DFT results

Formula; Space group; Method; Result
orthorhombic TaLiK2Se4; Fddd; r2SCAN+rVV10; "EFG Vzz (Se) 2.66 ×10²¹ V/m²; Se-site field-gradient asymmetry parameter 0.63"
trigonal Bi2AuRh; P-3m1; r2SCAN; "unscreened free-carrier plasma energy ħω_p 5.93 eV; lowest unscreened intraband plasma energy over electric-field directions 4.70 eV; ħω of the lowest plasmon 12.63 eV; quasi-static Q_LSPR (−ε1/ε2) at 633 nm 0.32; percentage of solar radiation absorbed by an opaque slab 34 %; daylight transmittance of a 10 nm film 19 %"
monoclinic TiCsI3; C2/c; r2SCAN+U+rVV10; "TMF 323 K; ΘCW -297 K; spin wave (SW) bandwidth WSW 87 meV; maximum magnon velocity v_max 45 km/s; velocity of the slowest spin waves 4.3 km/s"
Bi2AuO5; P4/ncc; r2SCAN; "spectral reflectance R(λ) at 450 nm 20 %; spectral reflectance R(λ) at 550 nm 20 %; spectral reflectance R(λ) at 633 nm 20 %; spectral reflectance R(λ) at 650 nm 20 %"